Calculated properties

At the B3LYP-D4/C-PCM level, the fourth transition state in the aqueous oxidation of the Ge-Si bond of Ge(SiH3)F2-SiH3 (a cluster model of SiGe) by HO2⁻ (3 further explicit waters, etchant at 1 mol/L, multistep oxidation; at this point: Ge-O forms and O-O breaks) shows a Ge-Si bond distance (bond to the leaving group) of 4.718 Å, an absolute value of the imaginary frequency of 424 cm-1, a Ge···O distance for the bond being formed of 2.620 Å and a bond angle between the attacking and departing groups of 24 degrees.
At the B3LYP-D4/C-PCM level, the first intermediate in the aqueous oxidation of the Ge-Si bond of Ge(OH)F2-SiH3 (a cluster model of SiGe) by peracetic acid (3 further explicit waters, etchant at 1 mol/L, multistep oxidation; at this point: with the bond broken and nothing in its place) shows a Ge-Si bond distance (bond to the leaving group) of 3.947 Å.